- Cd2Zn5S5Se2 in R3m: DFT (PBEsol) electron effective mass m* 0.13 m_e
- ordered BeS0.5Se0.5 in I-42d, No. 122: DFT (r2SCAN) (remark: doubtful) electron effective mass m* 0.35 m_e
- La2TiN2S2 in I4/mmm, No. 139: DFT (PBEsol) (remark: doubtful: the gap is so narrow that the bands may be inverted) electron effective mass m* 0.16 m_e
- ordered Mg0.6Hg0.4Se in I-4m2, No. 119: MS1 electron effective mass m* 0.14 m_e
- CaSbS3 in R-3, No. 148: rev-vdW-DF2 electron effective mass m* 0.84 m_e
- calcium hexafluorotitanate in Fm-3m, No. 225, (001) in-plane biaxial strain of -1%: hybrid DFT (HSE06) (remark: doubtful) electron effective mass m* 4.55 m_e
- C4F6 in R-3m, No. 166, at 6 GPa: rVV10 (remark: doubtful) electron effective mass m* 2.91 m_e
- tungsten ditelluride in P-6m2, No. 187, (0001) in-plane biaxial strain of -0.5%: r2SCAN+rVV10 electron effective mass m* 0.46 m_e
- InB4N5 in I-4, No. 82: DFT (PBEsol) electron effective mass m* 0.63 m_e
- C22H12N2O2S in P-1, at 1 GPa: HSE06+D3(BJ) (remark: doubtful) electron effective mass m* 4.20 m_e
- Li4Pb2S5O in Cm: hybrid DFT (HSE06) electron effective mass m* 0.34 m_e
- Li14P2N6O3 in P-3, No. 147, (0001) in-plane biaxial strain of +2.4%: TPSS electron effective mass m* 0.59 m_e
- YAgSe2 in C2/m, No. 12: DFT (PBEsol) electron effective mass m* 0.94 m_e
- Li3NbS2Se2 in Cmm2, No. 35, (100) in-plane biaxial strain of +1.6%: hybrid DFT (HSE06) electron effective mass m* 1.72 m_e
- In2HfZrF10 in Cm: DFT (r2SCAN) (remark: doubtful) electron effective mass m* 3.05 m_e
- silicon pyrophosphate in P63/m, No. 176, (0001) in-plane biaxial strain of -2%: WC electron effective mass m* 0.67 m_e